Calculated properties

1. orthorhombic MgCl2 (Pmma): PBE+D3(BJ) lowest optical phonon at the zone centre (negative if imaginary) 78.64 cm⁻¹, mean electronic relative permittivity 2.897, long-wavelength refractive index (mean over directions) 1.702 [measured: MgCl2 (chloromagnesite): refractive index = 1.675 (at 589 nm, single tabulated index)]
2. trigonal InGa2BP4 (P3m1), P3m1 configuration, 10% heteroatomic pairs: DFT (PBE) calculated band gap 0.00 eV